| formula | symmetry | case | method | remark | result |
|---|---|---|---|---|---|
| Tl2MnSnTe4 | I-42m, no. 121 | point defect V_Sn (q = 0), relative to the pure elements, supercell of 32 atoms | SevenNet-l3i5 (machine-learned potential) | not the ground state | defect formation energy 1.94 eV |
| (110)-oriented Sc3Au2Cu surface | P4/mmm, no. 123 | 9.4 Å thick | HSE06 | - | computed band gap 0.00 eV |
| CaAg2GaS4 | I-42m | (100) surface, 16.9 Å film | r2SCAN | - | density of states within about 0.2 eV of the Fermi level 0.325 states/eV per atom |
| Ba3Zn4Ge2 | C2/m | (110) surface, 8.2 Å film | r2SCAN | - | mean distance to the nearest neighbour 2.715 Å; distance between the film's outermost nuclei 7.204 Å; shortest distance between two atoms 2.395 Å |